At the DFT (r2SCAN) level, S segregated at the Σ5 (310)[001] symmetric tilt grain boundary in fcc Ag (solute in its most stable interstitial site, area per solute 1.07 nm²) (remark: this method missed its lab check) shows a segregation energy from a substitutional site in bulk Ag (negative if bound) of -0.41 eV.